1. amorphous InGaZnO4, O atom (bonded to 1 In, 1 Ga and 1 Zn at 1.85 to 2.07 Å), defect-free, quenched sample 4: r2SCAN with semicore states (remark: such values missed their lab check; a learned potential made the glass) ¹⁷O quadrupole coupling constant (C_Q) -4.01 MHz
2. (101)-oriented α-cristobalite SiO2 with a single-silanol surface concentration of 4.9 × 10¹⁴ cm⁻², C atom (bonded to H, 2 C and Y; one of 12 alike) of intact adsorbed Y(MeCp)3, adsorbed at a surface density of 0.61 × 10¹⁴ per cm²: PBEsol ΔSCF on r2SCAN+rVV10 geometries (remark: its lab check passed, but had no case like this) C 1s binding energy (referenced to the vacuum level of the adsorbate-free surface, calibrated to one measured line) 289.04 eV